First-principles data

| Compound | Symmetry | Theory | Remark | Formation energy [eV per atom] |
|---|---|---|---|---|
| AlLa12Zn3 | P4/mmm, #123 | r2SCAN+SOC | - | -0.1 |
| Mo5Nb2 | C2/m, #12 | r2SCAN+rVV10 | - | -0.1 |
| PbHg4SeTe4 | Imm2 | DFT-r2SCAN | - | -0.2 |
| Al4CoCu2Pt | P4mm, #99 | SevenNet-0 (machine-learned potential) | - | -0.5 |
| C2Hf3NbSi2 | P3m1, #156 | PET-OMat-S (machine-learned potential) | - | -0.8 |
| Al4As3Ga2N3 | P3m1, #156 | DFT-r2SCAN | - | -0.5 |
| Mo5Si2V | P-4m2, #115 | r2SCAN+rVV10 | doubtful: it includes the strain energy of another functional's geometry | -0.4 |
| Al3As2B5N6 | Pmm2, #25 | MS-B86bl | doubtful: it includes the strain energy of another functional's geometry | -0.2 |
| AlBiSe | Cmc2_1, #36 | vdW-DF2 | doubtful: it includes the strain energy of another functional's geometry | -0.5 |
| In3AuAl3Ge2 | P-62m | DFT-r2SCAN | - | 0.0 |
| CuHfPd2 | I4/mmm, #139 | DFT-PBEsol | - | -0.7 |
| Cd3Hg3SSe5 | Cm, #8 | DFT-r2SCAN | - | -0.5 |
| Pd2AgSn | P4/mmm | RPA@r2SCAN | doubtful: it includes the strain energy of another functional's geometry | -0.4 |
| C2Nb3P2Zr | P3m1, #156 | DFT-HSE06 | - | -1.0 |
| Se4Sn5Te | Immm, #71 | MS1 | doubtful: it includes the strain energy of another functional's geometry | -0.3 |
| CdHgSSe | P3m1, #156 | DFT (LDA) | - | -0.4 |